Q: What does RPBE//rev-vdW-DF2 give for Ti(CH2)* dissociation to Ti* + CH2* over N/Ti-terminated TiN(100)?
A: The activation barrier from the adsorbed reactant is 2.05 eV.

Q: What does LDA give for perovskite-phase LaAlO3 (I4/mcm film in (001) orientation, strained -3% along both in-plane directions, a ≤ b in the pseudocubic basis) (remark: the same calculation in r2SCAN+rVV10 missed its lab check; r2SCAN+rVV10 missed a lab check of how strain shifts anatase's soft mode)?
A: The soft-mode frequency along a is 209 cm-1, the soft-mode frequency along b is 209 cm-1, the soft-mode frequency along c is 203 cm-1, the soft-mode share of the ionic permittivity along a is 0.72, the soft-mode share of the ionic permittivity along b is 0.72 and the soft-mode share of the ionic permittivity along c is 0.75.

Task: estimate the PBEsol on HSE06 geometries result for the mean line of the regular Ga atoms inside the In0.5Ga0.5As in a stack of Al2O3-covered In0.5Ga0.5As(110) (remark: one small model of the interface; the alloy is an ordered stand-in).
Answer: standard deviation over atoms of the initial-state Ga 2p shift 0.04 eV

Task: estimate the rev-vdW-DF2 result for the reaction Al(CH3CH(CH2)CH3)2(iPr-amd)* → Al(CH3CH(CH2)CH3)2* + iPr-amd* on Al/Co-terminated CoAl(110) (iPr-amd: N,N'-diisopropylacetamidinate) (remark: this method puts whole depositions too far uphill).
Answer: reaction energy (each species adsorbed separately) -0.74 eV

Q: What does r2SCAN ΔSCF on r2SCAN+rVV10 geometries give for an F atom (in F4W; bonded to W; one of 4 alike) of the adsorbed product of the step WF5* → WF4* + F* (earlier: WF6 dissociates at its bond to F) on pristine Ir(111) (surface coverage 0.98 nm⁻²) (remark: not checked against measurements; the product may have lower forms)?
A: The core-level F 1s binding-energy shift (relative to F bonded to W in gaseous WF6, after adding the adsorbate-free surface's work function) is -3.64 eV, the initial-state part of the F 1s shift (relative to F bonded to W in gaseous WF6, after adding the adsorbate-free surface's work function) is -1.06 eV and the final-state (screening) part of the F 1s shift (relative to F bonded to W in gaseous WF6, after adding the adsorbate-free surface's work function) is -2.58 eV.

Task: estimate the r²SCAN result for Re at the Σ11 (332)[1-10] symmetric tilt grain boundary in bcc Mo (one solute atom per 0.93 nm²) (remark: not checked against measurements).
Answer: free-surface segregation energy from a substitutional site in bulk Mo (negative if bound) (solute left where the cleavage finds it) 0.23 eV

Q: What does r2SCAN on HSE06 geometries give for the hydrogen-hydrogen pair (H_i–H_i) in hexagonal BN (at the measured lattice, charge +1, spin 1/2, about Cs symmetry, nucleus: H with 1 B at 1.34 Å, part of the defect and with the most spin) (remark: this charge is never the stable one)?
A: The isotropic ¹H hyperfine coupling a is 719 MHz, the axial ¹H hyperfine coupling b (A∥ = a + 2b) is 11.1 MHz and the net spin on the atom (in its Voronoi cell) is 0.322 electrons.

Task: estimate the RPBE//r2SCAN+rVV10 result for the reaction aniline → NHPh* + H* (by N-H scission) on bare Ru(10-10) surface (lateral cell area: 0.92 nm²) (remark: not checked against measurements; its electronic state is in doubt; r2SCAN+rVV10's magnetism here may be an artefact).
Answer: reaction energy (from the separated reactants to the adsorbed products, with the surface annealed) -1.24 eV

Task: estimate the r2SCAN+rVV10 on rev-vdW-DF2 geometries result for an ordered monolayer of the carboxylic acid C5H10O2 (R-COOH → RCOO* + ½ H2, R = butyl) on pristine Cu(100) (grafting density 5.26 molecules/nm², 2 per simulation cell) (remark: not checked against measurements).
Answer: reaction energy per molecule (from the uncoated surface and the gas, negative if favourable) -1.47 eV and work function of the uncoated surface 4.67 eV

Q: What does HSE06 give for substitutional N at the O site in a-InGaZnO with In:Ga:Zn = 1:1:2 (parent site O, CN = 4: Zn (1.97 Å), In (2.12, 2.17, 2.30 Å)) (remark: a learned potential made the glass; not checked against measurements, and a related check on crystals missed; a single hole may be bound too weakly; one site in one model)?
A: The transition level below conduction band (+1/0) is 0.82 eV, the transition level below conduction band (0/-1) is 1.13 eV, the transition level above valence band (+1/0) is 1.64 eV and the transition level above valence band (0/-1) is 1.33 eV.

Task: estimate the DD-PBE0 on HSE06 geometries result for the antimony-zinc pair (Sb_Si–Zn_Si) in diamond cubic Si (charge 0, spin 1/2, about Cs symmetry, nucleus: Si with 4 Si at 2.35 to 2.36 Å, 3.79 Å from the atom with the most spin, mean of 2 alike, the higher in isotropic coupling's size of 2 such) (remark: probably depends on the cell's size; the isotropic part lacks core polarization).
Answer: isotropic ²⁹Si hyperfine coupling a -5.31 MHz and axial ²⁹Si hyperfine coupling b (A∥ = a + 2b) -2.70 MHz

Task: estimate the HSE06 on r2SCAN geometries result for a Ga atom (bonded to 4 O at 1.82 to 1.90 Å) (the lower in coupling of 2 such) in amorphous oxide with a metal composition of In:Ga:Zn = 4:2:3 (undefected host, quenched structure no. 5) (remark: such values missed their lab check; a learned potential made the glass; the sign means little, as η is near 1).
Answer: quadrupole coupling C_Q of ⁷¹Ga -16.6 MHz

Q: What does r2SCAN + T-matrix and Boltzmann transport give for a platinum substitutional on carbon in 3C-SiC (N_defect = 1e20 cm^-3, charge state +2, free-carrier scattering omitted) (remark: this method missed its lab check on dopants that give free carriers; the defect's scattering is probably a little low)?
A: The mean phonon-defect scattering rate from the force-constant change alone (2 THz) is 0.10 ns⁻¹, the mean phonon-defect scattering rate from the force-constant change alone (3 THz) is 0.60 ns⁻¹, the mean phonon-defect scattering rate from the force-constant change alone (4 THz) is 2.6 ns⁻¹, the mean phonon-defect scattering rate from the force-constant change alone (6 THz) is 230 ns⁻¹, the mean phonon-defect scattering rate from the force-constant change alone (8 THz) is 100 ns⁻¹ and the mean phonon-defect scattering rate from the force-constant change alone (12 THz) is 88 ns⁻¹.

Task: estimate the LAK on r2SCAN geometries result for a hydroxyl's H at interstitial H (charge -1; with two electrons trapped on metals) in reduced-density amorphous InGaZnO4 (ρ = 5.53 g cm⁻³) (remark: such values missed their lab check, which had only other elements; a learned potential made the glass; some sites may ionize in a larger cell; some sites aren't minima in HSE06; most sites include a lasting rearrangement of the glass; most sites are probably less stable than at charge +1).
Answer: size of the quadrupole coupling C_Q of ²H (mean over the 3 sites where its O is bonded to 3 In) 0.256 MHz, size of the quadrupole coupling C_Q of ²H (mean over the 4 sites where its O is bonded to 1 In and 1 Ga) 0.216 MHz, size of the quadrupole coupling C_Q of ²H (mean over the 3 sites where its O is bonded to 1 In, 1 Ga and 1 Zn) 0.256 MHz and size of the quadrupole coupling C_Q of ²H (mean over the 3 sites where its O is bonded to 1 In and 1 Zn) 0.264 MHz

Task: estimate the PBEsol result for LiMg2Ga [Fm-3m] (r²SCAN geometry).
Answer: ballistic conductance per area (across the (001) plane) 0.392 ×10¹⁵ S/m², ballistic conductance per area (across the (110) plane) 0.393 ×10¹⁵ S/m² and ballistic conductance per area (across the (111) plane) 0.389 ×10¹⁵ S/m²

Task: estimate the HSE06 result for Se on In's site in free-standing monolayer InSe (remark: such values missed their lab check).
Answer: transition level above valence band (-1/-2) 2.80 eV, transition level below conduction band (-1/-2) -0.53 eV and transition level relative to the vacuum level (-1/-2) -3.63 eV

Q: What does r2SCAN with half a core hole give for an O atom (of a hydroxyl; neighbours Ga at 1.85 Å (which has 4 O), Ga at 1.94 Å (5 O); H at 1.008 Å; 1.01 Å from the defect) at interstitial H (charge +1; as a hydroxyl; nearest metals Ga at 2.2 Å, Ga at 2.3 Å, Ga at 2.6 Å, Ga at 2.9 Å and Ga at 2.9 Å) in amorphous Ga2O3 (remark: such values missed their lab check; a learned potential made the glass; includes a lasting rearrangement of the glass)?
A: The shift of the onset of the O K-edge absorption (relative to the same atom without the defect) is 1.63 eV and the shift of the centroid of the O K-edge absorption (relative to the same atom without the defect) is 1.48 eV.

Task: estimate the HSE06 on r2SCAN geometries result for an O atom (bonded to 2 In and 1 Ga; 3.10 Å from the defect) at an O vacancy holding one H (charge +1; as H on metal; the missing O was bonded to 1 In and 2 Ga; nearest metals Ga at 1.7 Å, In at 2.2 Å, Ga at 2.4 Å, Ga at 2.7 Å and Ga at 3.5 Å) in amorphous indium gallium oxide with an atomic In:Ga ratio of 3:1 (remark: such values missed their lab check; a learned potential made the glass).
Answer: quadrupole coupling C_Q of ¹⁷O -4.89 MHz

Task: estimate the r2SCAN+rVV10 result for the removal of one surface atom as SiCl(g) on Si0.5Ge0.5(100), with OH on each dimer's Si and H on its Ge, on alternate sides of the row, after replacing 3.3 OH per nm² by Cl (lateral cell area of 1.23 nm²) (remark: not checked against measurements; an upper bound; one random arrangement of the alloy).
Answer: removal energy (at the easiest site found, with any ligands taken from the surface) 5.77 eV

Task: estimate the r2SCAN+rVV10 result for a free-standing (10-11) film of 4 cation layers cut from hexagonal (P-3m1) La2O3 (indexed on a 3.9 × 3.9 × 6.1 Å cell, bare) (remark: the same calculation in HSE06 missed its lab check; the k-mesh can miss a band edge).
Answer: ionisation energy (from the bulk band edge, mean of both faces) 2.18 eV

Task: estimate the r2SCAN+rVV10 result for F-substituted α-quartz SiO2(0001) (3.5 O nm⁻² removed from the clean siloxane surface, 2 F added per O removed) (lateral cell area of 1.44 nm²) (remark: a rebuilt layer, which a real surface needn't reach).
Answer: number of broken back bonds in the cell 14

Task: estimate the ωB97M-V/SMD//B3LYP-D4 result for the first intermediate in the aqueous cleavage of the Ge-Ge bond of GeH2(GeH3)-GeH3 (a cluster model of germanium) by HF2⁻ with NH4⁺ (3 further explicit waters, etchant at 1 mol/L, its parts already together, direct path with no adduct; at this point: with the bond broken and a new group on the center).
Answer: Ge-Ge Wiberg bond order (bond to the leaving group) 0.08, intrinsic atomic orbital charge on the central Ge 0.66 e, intrinsic atomic orbital charge on the leaving Ge -0.31 e and Ge-F Wiberg bond order (new bond) 0.47

Q: What does rev-vdW-DF2//r2SCAN+rVV10 give for the reaction Ti(NMe2)4 → Ti(NMe2)3* + NMe2* (Ti(NMe2)4 = tetrakis(dimethylamido)titanium) on bare Co(0001) surface (lateral cell area: 0.84 nm²) (remark: r2SCAN+rVV10 missed its lab check on barriers; crowded by its periodic images; the saddle may be that of another motion)?
A: The activation barrier (from the adsorbed state) is 0.50 eV and the transition-state energy (relative to the separated reactants) is -1.29 eV.

Q: What does ωB97M-V//ωB97X-D3(BJ) give for the gas-phase reaction SiCl(CH3)3 + Si(OH)(OSiH3)3 → Si(OH)(CH3)3 + SiCl(OSiH3)3 (second reactant: a molecular model of a lone silanol; surface modeled: silica) (remark: not checked against measurements; a lower saddle may exist)?
A: The activation enthalpy at 298 K (from separated reactants, singlet path) is 89.7 kJ/mol.

Task: estimate the r²SCAN result for InAs (F-43m) with Cd on 3.7% of the In sites (6.6×10²⁰ cm⁻³) (periodic array of neutral dopants, at the undoped r2SCAN+rVV10 lattice, no spin-orbit coupling) (remark: the same calculation in HSE06 missed its lab check).
Answer: computed change in the band gap on doping (between the host-like band edges) -0.012 eV

Q: What does ωB97M-V/C-PCM//B3LYP-D4 give for aqueous-phase rupture of the Ge–O linkage in Ge(OH)3-OSi(OH)3, a cluster mimicking the oxide on SiGe, by the HF2⁻ anion (associative attack at 1 molar etchant, with 3 more water molecules included explicitly) (remark: this method missed its lab check)?
A: The Gibbs energy barrier at 25 °C (largest rise from the reactants or any minimum reached first, even off the path) is 28.5 kJ/mol and the log10 of the Eyring rate per bond in s⁻¹ (25 °C, 1 mol/L of etchant) is 7.8.

Task: estimate the r2SCAN with HSE06 band edges result for a silicon substitutional on hafnium in monoclinic HfO2 [P2_1/c] (dopant-favourable growth limit, (Δμ_Si, Δμ_Hf) = (0, -2.11) eV with respect to the elements) (remark: not checked against measurements).
Answer: formation energy with Fermi level in mid gap 2.78 eV

Q: What does optB88-vdW//rev-vdW-DF2 give for tetragonal WSi2 [I4/mmm]?
A: The harmonic enthalpy of formation at 298 K is -0.181 eV/atom.

Task: estimate the scalar-relativistic LDA result for an isolated pair of neutral V and Nb atoms (lowest electronic state found, relative to the separate atoms) (remark: not checked against measurements).
Answer: interaction energy (0.25 Å apart) 9733.7 eV, interaction energy (0.3 Å apart) 6471.1 eV, interaction energy (0.35 Å apart) 4333.7 eV, interaction energy (0.4 Å apart) 2996.8 eV, interaction energy (0.45 Å apart) 2149.2 eV and interaction energy (0.5 Å apart) 1576.3 eV

Q: What does optB88-vdW//rev-vdW-DF2 give for the surface reaction CH2CCH* + O* ⟶ CHCCH* + OH* on the W(110) slab (remark: the same calculation in rev-vdW-DF2 missed its lab check)?
A: The activation barrier from the separately adsorbed reactants is 1.83 eV.

Task: estimate the r2SCAN on r2SCAN+rVV10 geometries result for one Ar atom in organosilicate glass (SiCOH) with CH3/Si = 2/3 (Si27C18O45H54 model) (single-cell bottleneck, center-to-nearest-atom distance 1.14 Å in the pristine glass, closest approach 2.66 Å between Ar and H) (remark: not checked against measurements; the glass is a bond-switching model).
Answer: barrier to permeation (highest point of the easiest path through the glass, relative to the free gas) 0.86 eV and barrier to diffusion (highest point of the easiest path through the glass, relative to the lowest site) 0.85 eV

Task: estimate the LAK result for A15 Zr3Au [Pm-3n] (r2SCAN structure).
Answer: ballistic conductance per area (across the (001) plane) 0.479 ×10¹⁵ S/m², ballistic conductance per area (across the (110) plane) 0.511 ×10¹⁵ S/m² and ballistic conductance per area (across the (111) plane) 0.526 ×10¹⁵ S/m²